{"formula": "SiS", "sg": "Cmc2₁", "case": "ε_[100] = +2.25%, uniaxial", "xc": "DFT-LDA", "volume [Å³ per atom]": 20.8}
{"formula": "AlSbSiS", "sg": "P3m1", "xc": "r2SCAN+D3(BJ)", "energy of formation [eV per atom]": -0.41}